First-principles data

At the r2SCAN+rVV10//rev-vdW-DF2 level, the ring-opening step cyclo[C(CHC)CCHCHCCH(O)]* -> CCHCHCC(CHC)CHO* on the Ru(10-15) surface (remark: the same calculation in rev-vdW-DF2 missed its lab check) shows a forward activation barrier from the adsorbed reactant of 1.21 eV.
According to r2SCAN+rVV10//rev-vdW-DF2, the reaction Mo(PF2)(PF3)3* → Mo(PF3)3* + PF2* on Mo(110) (remark: the same calculation in rev-vdW-DF2 missed its lab check) has a forward activation barrier from the adsorbed reactant of 0.71 eV.
At the r2SCAN+rVV10//rev-vdW-DF2 level, the reaction CNH* → CN* + H* on Si-terminated hexagonal MoSi2(10-11) (remark: the same calculation in rev-vdW-DF2 missed its lab check) shows a forward activation barrier from the adsorbed reactant of 1.31 eV.
According to rev-vdW-DF2, CH3N(CH3)CH2CHN(CH3)CH3* dissociation to CH3N(CH3)CH2CN(CH3)CH3* + H* at the (111) surface of nickel (remark: this method missed its lab check) has a forward activation barrier from the adsorbed reactant of 0.50 eV.
According to r2SCAN+rVV10//rev-vdW-DF2, the reaction NH2NH* → NH2N* + H* on Rh(211) (remark: the same calculation in rev-vdW-DF2 missed its lab check; the slab's lower magnetic state isn't used) has a forward activation barrier from the adsorbed reactant of 1.24 eV.
At the optB88-vdW//rev-vdW-DF2 level, H loss from SiH2Cl2* to form SiHCl2* and H* on the Si-terminated (111) facet of C54-type TiSi2 already bearing 8.8 Br adatoms per nm² (1.36 nm² cell) (remark: the same calculation in rev-vdW-DF2 missed its lab check on clean surfaces' barriers; the surface itself rearranges; the layer rearranges into a lower form than its reference; the layer has a lower arrangement that the search missed; counts from the reactant's rearranged layer; the top may be too high, as its layer is in a higher form than the reactant's; the search may have missed a lower arrangement of the layer; may include a further rebuilding of the surface; the layer is metastable) shows a forward activation barrier from the adsorbed reactant of 1.92 eV.
According to optB88-vdW//rev-vdW-DF2, the reaction MoH2Cp2* → MoHCp2* + H* on Mo/N-terminated β-Mo2N(001) (remark: the same calculation in rev-vdW-DF2 missed its lab check; it probably has a faster way to split) has a forward activation barrier from the adsorbed reactant of 0.46 eV and a transition-state energy referenced to the vapour-phase reactant of -3.35 eV.
At the rev-vdW-DF2 level, the acac* → CH3C(O)CHC(CH2)O* + H* reaction on aluminum/cobalt-terminated CoAl(110) (acac: acetylacetonate) (remark: this method missed its lab check) shows a forward activation barrier from the adsorbed reactant of 0.56 eV.
According to r2SCAN+rVV10//rev-vdW-DF2, the reaction Rh(CH3)F5* → RhF5* + CH3* on Al/Rh-terminated RhAl(110) (remark: the same calculation in rev-vdW-DF2 missed its lab check; the barrier may be far too high, as the path may not begin at the reactant's lowest pose; only an estimate, as no saddle converged) has a forward activation barrier from the adsorbed reactant of 0.31 eV.
According to rev-vdW-DF2, the reaction Ta(CH3O)2(NH)* → Ta(CH3O)(NH)* + CH3O* on N-terminated ε-TaN(10-11) (remark: this method missed its lab check; an earlier saddle may be higher) has a forward activation barrier from the adsorbed reactant of 1.19 eV.
At the optB88-vdW//rev-vdW-DF2 level, CuO(Me-amd)* → CuO* + Me-amd* over Cu(111) (Me-amd: N,N'-dimethylacetamidinate) (remark: the same calculation in rev-vdW-DF2 missed its lab check) shows a forward activation barrier from the adsorbed reactant of 0.79 eV.